Simulation summary

At the rev-vdW-DF2 level, surface-bound CHNH on aluminum-terminated θ-CuAl₂(001) shows a shortest C-Al distance (adsorbate C, surface Al) of 2.05 Å, a shortest N-Al distance (adsorbate N, surface Al) of 1.85 Å, a C–H bond length in the adsorbate of 1.10 Å, a C–N bond length in the adsorbate of 1.42 Å and a N–H bond length in the adsorbate of 1.02 Å. According to rev-vdW-DF2, CH3CHC adsorbed on Al-terminated Al3Ti(110) has a shortest C-Al distance (adsorbate C, surface Al) of 1.96 Å, a shortest C-Ti distance (adsorbate C, surface Ti) of 2.25 Å, a largest C-C bond length inside the adsorbate of 1.51 Å and a longest carbon-hydrogen bond length in the adsorbate of 1.11 Å.